formula, case, theory, remark, forward activation energy [eV], total-energy change from initial to final state [eV]
"three-coordinated Si defect (2 × Si, 1 × O neighbors) near the interface of Si(001) with SiO2", "1.2 Å into the Si from interface 1, total charge 0, reaction: Si-H + HCl → Si-Cl + H2", DFT-r2SCAN, one path at one site in one model; the reactants have a lower arrangement; not checked against measurements, 0.87, -1.39